Calculated properties

PbHgTe₂ in R3̄m, rhombohedral by PET-MAD-S 1.6 (machine-learned potential) (remark: without LO-TO splitting) -> maximum zone-center phonon frequency (no LO-TO splitting) 106 1/cm